{"compound": "O9 Pb3 Ru2 Sn1", "space_group": "P4/mmm, tetragonal", "system": "ε_biax = +1.5% in the (110) plane", "method": "DFT-PBEsol", "atomic volume [Å³/atom]": 12.9}
{"compound": "ordered W₀.₃₇₅Mo₀.₆₂₅N", "space_group": "C2/m, monoclinic", "method": "PET-OMat-S (machine-learned potential)", "atomic volume [Å³/atom]": 10.1}